Simulation summary

Q: What does DFT (PBEsol) give for half-Heusler GdPdBi(110) (4.7 Å thick layer)?
A: The max. atomic spin moment m$_{s}$ is 6.912 μ_B.

Task: estimate the PET-OMat-S (machine-learned potential) result for Se substituting for N (site 2 of 5) in Hf3ZrTiN5 [R3m] (1 in 20).
Answer: substitution energy 5.02 eV

Task: estimate the optPBE-vdW result for a (101)-oriented film of MgTi$_{2}$Ir$_{2}$ intermetallic (thickness ≈ 11 Å, indices referred to the ordered cell, Co substituted for the outermost Ir).
Answer: electronic DOS in a window of about ±0.2 eV centered on the Fermi energy 0.834 states/eV per atom

Q: What does PBEsol+D3 give for O substituting for F (next to 8 F, 1 La, 1 Na and 2 Sr) in NaSrLaF6 [P3] (5.56% O)?
A: The total magnetization of the cell is 1 μ_B and the max. atomic spin moment m$_{s}$ is 0.924 μ_B.

Q: What does r2SCANh give for Sc substituting for In in InAl2BN4 [P-42m] (1 in 8)?
A: The calculated max. energy gap near E$_{F}$ is 3.339 eV and the calculated E$_{LUMO}$ − E$_{HOMO}$ is 3.339 eV.

Q: What does HSE06 hybrid DFT give for orthorhombic W$_{2}$SeTe$_{3}$ [Pmc2$_{1}$, no. 26]?
A: The calculated minimum vertical band gap is 1.328 eV.

Q: What does HSE06 hybrid DFT give for a (100)-oriented film of zirconium palladium hydride Zr$_{2}$PdH$_{2}$ (thickness ~8 Å, O replacing the outermost H atoms)?
A: The work function is 3.61 eV.

Task: estimate the r2SCAN meta-GGA result for a neutral missing Sb atom (6-fold site) in monoclinic MnSb$_{4}$Se$_{7}$ [C2/m, no. 12] (36-atom host supercell) (remark: not the ground state).
Answer: mean radial shift ⟨Δr⟩ of the defect's first neighbours (negative if inward) 0.028 Å and largest displacement magnitude among host-lattice atoms 0.922 Å

Task: estimate the r2SCAN meta-GGA result for LaTaN2O [Pmc21].
Answer: a 8.152 Å, unit-cell parameter b 5.702 Å and length of lattice vector c 5.735 Å

Task: estimate the r2SCAN meta-GGA result for NiAs-type IrSn(010) (10.3 Å thick layer).
Answer: work function 4.46 eV

Q: What does DFT (PBEsol) give for tetragonal V$_{3}$Cr$_{2}$ intermetallic [I4/mmm, no. 139] (remark: without LO-TO splitting)?
A: The highest Γ-point phonon frequency is 313 1/cm.

Q: What does DFT (PBEsol) give for a neutral missing W atom in hexagonal hafnium niobium tungsten nitride HfNb$_{2}$WN$_{4}$ [P$\bar{6}$m2, no. 187] (32-atom host supercell)?
A: The electronic DOS in a window of about ±0.4 eV centered on the Fermi energy is 0.302 states/eV per atom.

Task: estimate the MACE-MPA-0 (machine-learned potential) result for In substituting for Ga in MnRh2Ga [P4/mmm] (1 in 8).
Answer: substitution energy 0.83 eV

Q: What does MACE-MPA-0+D3(BJ) (machine-learned potential) give for orthorhombic BaSr$_{3}$PBr$_{5}$ [Imm2, no. 44] (remark: doubtful: the cell and its end members may not have kept one structure)?
A: The excess enthalpy over a mechanical mixture of C2/m Sr$_{4}$PBr$_{5}$ and C2/m Ba$_{4}$PBr$_{5}$ is -12.07 meV/atom.

Task: estimate the DFT-LDA result for a neutral Ba vacancy (next to 4 Au and 3 Cu) in Ba2AuCu [Pmc21] (32-atom cell, from the pure elements) (remark: doubtful: it includes the strain energy of another functional's geometry).
Answer: energy of formation 2.98 eV

Task: estimate the HSE06 hybrid DFT result for a N atom occupying an O lattice site (3-fold site) in BaSrSe2O8 [R-3, #148] (1 in 32).
Answer: a 5.420 Å, length of lattice vector c 22.90 Å, avg. dopant–NN distance 1.737 Å and relative change in volume per atom -1.019 %

Task: estimate the HISS result for orthorhombic Ti$_{2}$BN [Cmcm, no. 63].
Answer: electronic DOS in a window of about ±0.2 eV centered on the Fermi energy 0.223 states/eV per atom

Q: What does r2SCAN+D3(BJ) give for trigonal magnesium zinc scandium arsenide MgZnScAs$_{2}$ [P3m1, no. 156] (remark: doubtful: it includes the strain energy of another functional's geometry)?
A: The excess enthalpy over a mechanical mixture of P$\bar{3}$m1 Mg$_{2}$ScAs$_{2}$ and P$\bar{3}$m1 Zn$_{2}$ScAs$_{2}$ is -7.896 meV/atom.

Q: What does r2SCAN meta-GGA give for a Zr-on-Bi substitution in rhombohedral Bi$_{6}$TeO$_{12}$ [R$\bar{3}$, no. 148] (1/12 substitution)?
A: The calculated E$_{LUMO}$ − E$_{HOMO}$ is 0.722 eV.

Task: estimate the HSE06+D3 result for orthorhombic boron monoselenide (BSe) [Fmm2, no. 42].
Answer: volume 16.6 Å3/atom

Task: estimate the r2SCAN meta-GGA result for monoclinic magnesium scandium nitride MgSc$_{5}$N$_{6}$(010) [C2/m, no. 12] (14.2 Å thick layer).
Answer: avg. NN distance r$_{NN}$ 2.175 Å, separation of the film's two opposite outermost atomic planes 12.66 Å and min. internuclear distance 2.082 Å

Task: estimate the HISS result for the (001) surface of FeNb2O6 [C2/m] (17.9 Å film).
Answer: total magnetic moment per atom 0.44 Bohr magnetons per atom

Task: estimate the DFT-LDA result for Cd4ZnHgS6 [Cm].
Answer: harmonic average of the effective mass of holes over crystal directions 0.242 mₑ and excess enthalpy over a mechanical mixture of Imm2 Cd$_{2}$HgS$_{3}$ and Imm2 Cd$_{2}$ZnS$_{3}$ 2.483 meV/atom

Q: What does HSE06 hybrid DFT give for a neutral missing Hg atom (site 1 of 4) in monoclinic Hg$_{2}$ZnSTe$_{2}$ [Cm, no. 8] (36-atom host supercell)?
A: The calculated max. energy gap near E$_{F}$ is 0.227 eV and the calculated E$_{LUMO}$ − E$_{HOMO}$ is 0.000 eV.

Q: What does r2SCAN meta-GGA give for monoclinic Cs$_{3}$Bi$_{3}$S$_{3}$TeSe$_{2}$ [Cm, no. 8]?
A: The effective mass of electrons is 0.22 mₑ.

Task: estimate the HSEsol result for hexagonal yttrium nickel germanide YNi$_{2}$Ge(10$\bar{1}$0) [P6$_{3}$/mmc, no. 194] (3.5 Å thick layer).
Answer: electronic DOS in a window of about ±0.2 eV centered on the Fermi energy 0.578 states/eV per atom

Task: estimate the r2SCAN+SOC result for the (110) facet of tetragonal NbCuAl intermetallic [I4mm, no. 107] (8.1 Å thick layer).
Answer: specific surface energy 1.96 J/m^2

Task: estimate the MS1 result for monoclinic AgPb$_{2}$ClBr$_{4}$ [C2/m, no. 12].
Answer: harmonic average of the effective mass of holes over crystal directions 1.088 mₑ

Q: What does HSEsol give for Sn substituting for In in In4PAsSb2 [I-42m] (1 in 16) (remark: doubtful)?
A: The total magnetization of the cell is 1 μ_B.

Q: What does HSEsol give for orthorhombic Al$_{2}$B$_{4}$N$_{3}$P$_{3}$ [C222, no. 21]?
A: The calculated max. energy gap near E$_{F}$ is 0.994 eV and the calculated E$_{LUMO}$ − E$_{HOMO}$ is 0.994 eV.

Q: What does r2SCAN+rVV10 give for tetragonal iron titanium silicide FeTi$_{2}$Si$_{2}$(100) [P4/mbm, no. 127] (9.0 Å thick layer) (remark: doubtful)?
A: The specific surface energy is 2.65 J/m^2.

Task: estimate the r2SCAN+D3(BJ) result for a 2D form of monoclinic Sb$_{6}$S$_{4}$Se$_{2}$Te$_{3}$ [Cm, no. 8] (layer count 1).
Answer: avg. NN distance r$_{NN}$ 2.769 Å, out-of-plane distance between the outermost atoms 7.172 Å, a 4.049 Å and unit-cell parameter b 20.97 Å